According to GW (G0W0 from r2SCAN), LaCuSeTe (R-3m) has a computed direct gap E$_g$,dir of 1.077 eV. At the SevenNet-l3i5 (machine-learned potential) level, ZrPd$_2$O$_6$ (P-31m) shows a formation energy of -1.27 eV atom⁻¹. According to MACE-MPA-0 (machine-learned potential), Mg$_2$Y (I4/mmm) has a lowest zone-center optical phonon frequency (negative if imaginary) of 128.7 cm-1. At the MACE-MPA-0 (machine-learned potential) level, Ga$_4$B$_2$As$_3$Sb$_3$ (P3m1) (+1% biaxial strain parallel to (0001)) (remark: without LO-TO splitting) shows a highest Γ-point phonon frequency of 445 cm-1. According to DFT (PBEsol), Sc2N (P-3m1) has a lowest zone-center optical phonon frequency (negative if imaginary) of 212.6 cm-1. At the MS0 level, TaMn4Ru (F-43m) shows a computed energy band gap of 0.00 eV. At the BEEF-vdW level, LaHf2CoIr (Cmcm) shows an average volume per atom of 21.5 Å^3/atom. According to r2SCAN meta-GGA, Ag$_8$CuNi (Cmmm) (+1.5% biaxial strain parallel to (001)) has a lowest zone-center optical phonon frequency (negative if imaginary) of 59.00 cm-1. According to r2SCAN meta-GGA, Mo$_2$Si$_3$C$_5$ (R3m) has a formation energy of 0.12 eV atom⁻¹. At the DD-RSH-CAM level, Ag$_3$TaSSe$_3$ (R3m) (-2.25% biaxial strain parallel to (0001)) shows a computed direct gap E$_g$,dir of 3.647 eV. According to DFT-LDA, AgLiIn$_2$Se$_4$ (I-4) has a CBM effective mass of 0.10 mₑ. According to HSE06 hybrid DFT, Ca$_2$Y$_2$AgAuTe$_6$ (Amm2) (-2% biaxial strain parallel to (001)) has a computed direct gap E$_g$,dir of 1.306 eV. At the r2SCAN meta-GGA level, ZnCd$_2$Hg$_3$Te$_6$ (P3m1) (remark: doubtful) shows a κ$_{lat}$ ⊥ c at 300 K of 1.233 W m-1 K-1. According to PET-OMat-S (machine-learned potential), CaIn$_2$SnO$_6$ (R3) (under 9 GPa pressure) (remark: without LO-TO splitting) has a highest Γ-point phonon frequency of 622 cm-1. At the r2SCAN meta-GGA level, LiAlO2 (I-42d) (on the lattice of LiGaO2) shows a lowest zone-center optical phonon frequency (negative if imaginary) of 285.5 cm-1, an average ε$_∞$ of 2.666, a n$_{avg}$ (long-wavelength limit, mean over directions) of 1.633 and an extraordinary minus ordinary refractive index of 0.021. In experiments on unstrained LiAlO2 (phase not stated), the refractive index is 1.6223 (at 589 nm, middle principal value). At the DFT (PBEsol) level, hexagonal Mn$_3$Ge (P6$_3$/mmc) (-2.25% strain along the [0001] axis, no transverse cell relaxation) (remark: without LO-TO splitting) shows a highest Γ-point phonon frequency of 333 cm-1. According to r2SCAN meta-GGA, Ca3Hf2ZrSb6 (Cm) has a crystal density of 6.301 g/cm3, an average nearest-neighbor distance of 2.983 Å, an a-axis length of 7.292 Å, a b-axis lattice constant of 12.62 Å, a length of lattice vector c of 7.824 Å and a conventional unit cell angle β of 108.1 deg. At the TASK level, B2 ruthenium aluminide (Pm-3m) (-3.6% strain along the [001] axis, no transverse cell relaxation) shows a density of electronic states g(E) within roughly 0.2 eV on either side of the Fermi level of 0.669 states/eV per atom, an average v$_F$ of 6.497 10⁵ m/s, a direction-averaged Drude plasma frequency of 8.575 eV, an ab-plane unscreened plasma frequency of 8.511 eV, a c-axis Drude plasma frequency of 8.702 eV and a direction-averaged ρλ of 5.460 10⁻¹⁶ Ω m². According to HISS, CaZr$_2$Ru$_2$ (I4/mmm) has a computed energy band gap of 0.00 eV. According to r2SCAN+SOC, Hf$_6$NiGe$_2$ (P-62m) has an average volume per atom of 18.9 Å^3/atom. According to PET-OMat-S (machine-learned potential), Mg$_2$Pd$_3$Ga (P-3m1) has a formation energy of -0.71 eV atom⁻¹. According to HSE06 hybrid DFT, TaW$_4$N$_5$ (Amm2) has an average volume per atom of 10.2 Å^3/atom. At the r2SCAN meta-GGA level, BaPtSi$_3$ (I4mm) shows an intrinsic resistivity at 300 K of 26.7 uOhm cm. At the PET-MAD-S 1.6 (machine-learned potential) level, ZrIr$_5$P (P4/mmm) shows a formation energy of -0.60 eV atom⁻¹.